## CaZn$_2$Al$_2$ (Cmme, #67), $\mathrm{Tl_{Al}}$ (5-fold site), 1 in 12
PBEsol results
ΔE$_{sub}$: 0.3 eV

## Sc$_3$CoIn$_3$Ge$_2$ (P31m, #157), $\mathrm{Al_{Ge}}$, 1 in 6
r2SCAN results
ΔE$_{sub}$: 0.5 eV

## chalcopyrite ZnSnAs$_2$, $\mathrm{Rh_{Zn}}$, 1 in 8
HSE06 results
remark: doubtful: it includes the strain energy of another functional's geometry
ΔE$_{sub}$: 1.3 eV

## HfTi$_2$N (Cmmm, #65), $\mathrm{Si_{Ti}}$, 1 in 18
WC results
remark: doubtful: it includes the strain energy of another functional's geometry
ΔE$_{sub}$: 1.5 eV

## InMn2GaO6 (R3), Cl substituting for O (3-fold site), 1 in 24
r2SCAN+rVV10 results
ΔE$_{sub}$: 3.0 eV

## Au$_7$Zn (Fm$\bar{3}$m, #225), $\mathrm{Ga_{Zn}}$, 1 in 4
MS-B86bl results
remark: doubtful: it includes the strain energy of another functional's geometry
ΔE$_{sub}$: 0.1 eV

## Ca$_2$NiSn$_2$ (C2/m, #12), $\mathrm{Al_{Sn}}$ (9-fold site), 1 in 12
PBEsol results
ΔE$_{sub}$: 1.0 eV

## Zr$_2$PdGe$_2$ (C2/m, #12), $\mathrm{Sn_{Ge}}$ (next to 1 Ge, 3 Pd and 5 Zr), 1 in 12
r2SCAN results
ΔE$_{sub}$: 0.9 eV